Simulation summary

Compound & Symmetry & Case & Theory & Minimum vertical gap from one-shot GW before the excitonic correction [eV] \\
\hline
Sn$_2$TiHfO$_6$ & R3m & gap: G0W0 & G0W0 from r2SCAN & 3.67 \\
KB$_3$S$_5$ & P1 & gap: G0W0 & G0W0 from r2SCAN & 4.37 \\
Ti2GeO6 & I41/amd & gap: G0W0 & G0W0 from r2SCAN & 4.41 \\
ZnRbBrCl$_2$ & Pnma & gap: G0W0 & G0W0 from r2SCAN & 6.04 \\
TlPO$_3$ & Pnma & gap: G0W0 & G0W0 from r2SCAN & 6.85 \\
BaSbO3 & Fm-3m & gap: G0W0 & G0W0 from r2SCAN & 3.01 \\
CaGeBF$_4$Cl$_3$ & R$\bar{3}$ & gap: G0W0 & G0W0 from r2SCAN & 6.80 \\
InAu$_2$Na$_3$O$_4$ & I222 & gap: G0W0 & G0W0 from r2SCAN & 2.98 \\
SiO$_4$Se & Pna2$_1$ & - & G0W0 from r2SCAN & 7.45 \\
NaYMgTeSe2 & R3m & gap: G0W0 & G0W0 from r2SCAN & 3.20 \\
ordered Ba$_{0.5}$Sr$_{0.5}$O & Fd$\bar{3}$m & gap: G0W0 & G0W0 from r2SCAN & 4.47 \\
SbPO$_4$ & P2$_1$/m & gap: G0W0 & G0W0 from r2SCAN & 7.00 \\